When the (Ti_{Hf}–Lu_{Hf}) defect complex in monoclinic hafnium oxide (space group P2₁/c) (charge +1, spin 1, about C1 symmetry, nucleus: Lu with 7 O at 2.14 to 2.30 Å, part of the defect, 3.88 Å from the atom with the most spin) is calculated with PBEsol on HSE06 geometries, the spin density integrated over the atom's Voronoi cell is 0.013 electrons.
When the Ag_{Si} defect in 3C-silicon carbide (3C polytype, charge 0, spin 3/2, about Td symmetry, nucleus: Si with 4 C at 1.88 to 1.89 Å, 6.18 Å from the atom with the most spin, mean of 12 alike) is calculated with r2SCAN on HSE06 geometries, the spin density integrated over the atom's Voronoi cell is 0.004 electrons.